According to r2SCAN, SrHf₂ZrN₄ [P2/m, monoclinic] has a G of 153 GPa and a Young's modulus of elasticity of 371 GPa. According to r2SCAN, MnNiAl₂ [P4/mmm, tetragonal] has a volume per atom of 12.7 Å3/atom. According to RPBE, Ni₂Zn₃Ge(100) surface [Fd3̄m, cubic] (remark: on the Ni2Zn side of (100), C next to Ni, O to Ni and Zn) has a RPBE activation energy for CO₂ dissociation from the gas phase of 1.05 eV, a RPBE energy of the CO₂ dissociation transition state relative to the gas-phase molecule and clean surface of 1.05 eV and an E_ads(dissociated CO₂, adjacent fragments, RPBE) of 0.39 eV. According to r2SCAN+rVV10, a neutral Te vacancy in SrPbTe2 [P-3m1] has a change in net magnetic moment per vacancy of 0.00 Bohr magnetons. According to r2SCAN, Nb₁₂InPbSi₄C₆ [P6̄, hexagonal] has a G of 95 GPa and a Young's modulus of elasticity of 244 GPa. According to r2SCAN, IrGe₄ [P3₁21, trigonal] has a magnetic moment per atom of 0.00 μ_B/atom. According to HSE06, Cs2Pb2O3 [P-1] has an E_f of -1.16 eV/atom. According to r2SCAN, BeGaAsTe [R3m, rhombohedral] has a G of 44 GPa and a Young's modulus of elasticity of 108 GPa. At the r2SCAN level, MoNi₁₄Si [Pmmm, orthorhombic] shows a magnetic moment per atom of 0.41 μ_B/atom. According to HSE06+TS (on r2SCAN+rVV10's structures), 2H-WSe₂ [P6₃/mmc, hexagonal] (scheme: MBD-FI, parts: layers) has a HSE06+TS exfoliation energy of 32.2 meV/Å². At the r2SCAN level, Sc₂ON [R3̄m, rhombohedral] shows a volumetric mass density of 4.46 g/cm^3, a cohesive energy of 6.69 eV/atom and a total density of states (TDOS) at EF of 0.271 per eV per atom. At the r2SCAN level, RbBa₃Ir₆O₁₉ [R3, rhombohedral] shows an E_f of -1.43 eV/atom. According to r2SCAN, Sr₂HfGeO₆ [I4/m, tetragonal] has a volumetric mass density of 7.06 g/cm^3, an energy relative to the most stable decomposition products of 7 meV per atom and a cohesive energy of 6.17 eV/atom. At the r2SCANh level, V₃Ni₁₀Si [C2/m, monoclinic] (remark: the magnetic order is undecided) shows a magnetic moment per atom of 0.07 μ_B/atom. According to r2SCAN, CaBiZnO2(PO4) [Pnma] has an E_f of -2.31 eV/atom. At the r2SCAN+rVV10 level, NbPSe [Immm, orthorhombic] shows an E_f of -0.86 eV/atom. According to r2SCAN, RbIO₃ [R3m, rhombohedral] has a magnetic moment per atom of 0.00 μ_B/atom. According to r2SCAN+rVV10, the (01-15) surface of GaO(OH) [R3m] (remark: may be polar) has an E_surf of 1.19 J/m². At the r2SCAN level, Ti₄C₃N [R3̄m, rhombohedral] shows a magnetic moment per atom of 0.00 μ_B/atom. At the r2SCAN level, Mg₂Ni₆C [Fm3̄m, cubic] shows a K0 of 173 GPa. According to r2SCAN, Nb₃Fe₃Al₂ [C2/c, monoclinic] (remark: the magnetic order is undecided) has a max. atomic moment of 2.49 Bohr magnetons, a net magnetization of 0.00 T, a magnitude of the spin polarisation of the Fermi-level density of states of 0.00 % and an energy of the lowest non-ferromagnetic order relative to the ferromagnetic state of -56 meV per magnetic atom. At the RPBE level, Hf₇WC₈(100) surface [Fm3̄m, cubic] (slab: large) shows a RPBE adsorption energy of H of -0.26 eV. According to LDA, CaAuSb [P6₃mc, hexagonal] (compare: elements) has a calculated Eg (LDA) of 0.00 eV. According to r2SCAN+rVV10, TaNi₂Te₂ [Pnma, orthorhombic] has a sliding energy barrier of 1.40 meV/Å² and a barrier height for layer gliding (at the higher-barrier gap where there are two) of 1.40 meV/Å². At the derived from the study of a defect (r2SCAN, against HSE06's band edges), and from the study of self-trapping (r2SCAN, with the carrier's self-interaction removed) level, BaTa₂O₆ [Pbam, orthorhombic] shows a reaction energy for replacement of a hole by a proton of -1.58 eV. At the r2SCAN level, SrLaTaO4F2 [P-1] shows a magnetic moment per atom of 0.00 μ_B/atom. At the r2SCAN level, W₅Si₃ [P4/nmm, tetragonal] shows a volume per atom of 14.5 Å3/atom. According to r2SCAN, against HSE06's band edges, a nitrogen atom occupying an oxygen lattice site (N_{O}) in MgAl₂O₄ [P3m1, trigonal] has a donor level below the CBM of 5.62 eV. According to r2SCAN, HfVSi₂ [Pbam, orthorhombic] has a magnetic moment per atom of 0.07 μ_B/atom. At the r2SCAN level, FeSiO3 [P21/c] shows a G of 51 GPa and a Young's modulus of elasticity of 131 GPa. In the lab, FeSiO3 (ferrosilite, orthorhombic pyroxene) shows a shear modulus of 52 GPa (298 K, isotropic average). At the r2SCAN level, Cu₆MnSb₆SiF₄₂ [R3̄, rhombohedral] shows a calculated band gap of 0.00 eV. At the r2SCAN+rVV10 level, W₄SiTe₈ [F4̄3m, cubic] shows an E_f of -0.01 eV/atom.